DFT results

compound; system; theory; remark; stable charge across the gap of amorphous In3GaZn2O8 [e]
Zn-on-Al substitutional defect near the amorphous Al2O3/amorphous In3GaZn2O8 heterointerface; 4.8 Å from interface 2 in a-Al2O3, coordinated by 5 O; HISS; "one site in one model; shallow levels aren't counted"; -1